Computed values

- Mn(SCN)2 (space group C2/m), (001) surface: r²SCAN+rVV10 surface energy γ 0.12 J m⁻²